Calculated properties

r²SCAN predicts that Al4SiGe3P4 (space group Cm, no. 8) has a formation energy of -0.42 eV/atom.
GAM gives Sr2Ru4Ge2AsP (space group Amm2) a formation energy of -0.40 eV/atom.
PBEsol predicts that SnRbTe2F (space group P21/m, no. 11) has a formation energy of -1.15 eV/atom.
HSE06 gives cobalt disilicide (space group I4/mcm, no. 140) a formation energy of -0.17 eV/atom. As measured, CoSi2 (Fm-3m) has a formation enthalpy of -102.9 kJ/mol.
BEEF-vdW gives Au4Mn (space group I4/m, no. 87) a formation energy of -0.09 eV/atom.
PBEsol predicts that AlTiSr2O6 (space group Fm-3m, no. 225) has a formation energy of -2.99 eV/atom.
LDA predicts that Sn2Pd2CuAg3 (space group Amm2, no. 38) (remark: doubtful: it includes the strain energy of another functional's geometry) has a formation energy of -0.14 eV/atom.
PET-OMAD-S+D3(BJ) (machine-learned potential) predicts that MgCdHg2Se4 (space group I-42m) has a formation energy of -0.47 eV/atom.
PET-OMAD-S (machine-learned potential) predicts that CdCa4Te5 (space group I4/mmm, no. 139) has a formation energy of -1.36 eV/atom.
r2SCAN+rVV10 gives InCo7 (space group Fm-3m, no. 225) a formation energy of 0.16 eV/atom.
HSE06 predicts that Ir4P4Te3S (space group R3) has a formation energy of -0.70 eV/atom.
r²SCAN gives La2RhNi2 (space group Immm) a formation energy of -0.44 eV/atom.
MACE-MPA-0 (machine-learned potential) gives GaIn3Sc4O12 (space group P-1, no. 2) a formation energy of -2.63 eV/atom.
LDA gives BaMg2AsBi (space group P3m1, no. 156) (remark: doubtful: it includes the strain energy of another functional's geometry) a formation energy of -0.79 eV/atom.
LDA predicts that ZnAlSbTe (space group R3m) (remark: doubtful: it includes the strain energy of another functional's geometry) has a formation energy of -0.25 eV/atom.
r2SCAN+SOC gives WNb4C2N3 (space group P-6m2, no. 187) a formation energy of -0.91 eV/atom.